Calculated properties

compound & space group & case & functional & remark & work function [eV] \\
\hline
Ba2Ag & P-3m1 & (10-10) surface, 8.2 Å film & TM & - & 2.31 \\
Ti2CrRh & P4/mmm & (110) surface, 8.5 Å film & r2SCAN meta-GGA & - & 4.34 \\
tetragonal VTi$_{4}$Ge$_{3}$ (101) surface & No. 140 & 6.6 Å thick film & GGA-PBEsol & - & 3.86 \\
trigonal Co$_{2}$RhLa$_{6}$ (11$\bar{2}$0) surface & No. 162 & 7.0 Å thick film & r2SCAN meta-GGA & - & 2.56 \\
hexagonal CrV$_{5}$ (10$\bar{1}$0) surface & No. 194 & 4.3 Å thick film & GGA-PBEsol & - & 4.23 \\
Sc6MnGa5 & Immm & (001) surface, 20.8 Å film & GGA-PBEsol & - & 4.01 \\
tetragonal PdMoV$_{2}$ (110) surface & No. 123 & 6.5 Å thick film & vdW-DF3-opt2 & - & 4.88 \\
hexagonal SnAgLu (11$\bar{2}$0) surface & No. 186 & 9.2 Å thick film & optB88-vdW & - & 4.06 \\
hexagonal Ni$_{2}$PdCo$_{3}$ (11$\bar{2}$0) surface & No. 187 & 7.6 Å thick film & HSE06 hybrid DFT & doubtful: the run may have ended in a false, metastable or unconverged electronic or spin state & 4.21 \\
tetragonal RuCr$_{2}$V$_{3}$ (110) surface & No. 123 & 8.2 Å thick film & GGA-PBEsol & - & 4.84 \\
rhombohedral CoIr$_{3}$Ru$_{3}$ (11$\bar{2}$0) surface & No. 160 & 4.0 Å thick film & GGA-PBEsol & - & 4.68 \\
cubic InNbTi$_{2}$ (110) surface & No. 225 & 11.6 Å thick film & GGA-PBEsol & - & 4.46 \\
Sr5Ga2 & C2/c & (001) surface, 8.1 Å film & HSE06 hybrid DFT & - & 2.68 \\
Hf4FePt & P4/mcc & (101) surface, 8.3 Å film & vdW-DF3-opt2 & - & 4.10 \\
hexagonal Fe$_{2}$Mg (10$\bar{1}$0) surface & No. 194 & 8.3 Å thick film & HSE12 & - & 3.79 \\
orthorhombic InTi$_{5}$ (010) surface & No. 38 & 5.9 Å thick film & HSE06 hybrid DFT & doubtful: the cells may differ in a second way, such as a distortion that only some of them made, so their differences needn't come from the stated change & 3.92 \\